Calculated properties

compound	case	theory	minimum nonbonded O(ads)···Se(surf) distance [Å]	largest C-O bond length change upon adsorption [Å]	largest O-H bond length change upon adsorption [Å]	largest C-H bond length change upon adsorption [Å]
MeOH adsorbed on a free monolayer of MoSe2	coverage 0.66 per nm², intact	r2SCAN+rVV10	3.30	0.002	0.002	0.001